Ba3IrO7 in P4/mbm, (101) surface, ending in BaO over O by r2SCAN -> site-projected magnetic moment of the outermost Ir atoms 0.49 Bohr magnetons
CaCu5-type LaNi5 in P6/mmm, (10-11) surface, ending in half a plane of Ni over Ni and LaNi2 by r2SCAN -> Δz of surface Ni (positive away from the slab center) -0.15 Å
θ-alumina, Cl–vacancy pair moving on the O sublattice, 3+ charge state by HSE06 -> migration energy barrier along the [0 1 0] direction 2.42 eV, energy of the highest saddle point for an impurity jump 1.80 eV
MoS2 in P63/mmc, Si migration by the interstitial mechanism, bulk 2H, charge +2 by HSE06 -> migration barrier in the (0 0 1) plane 1.29 eV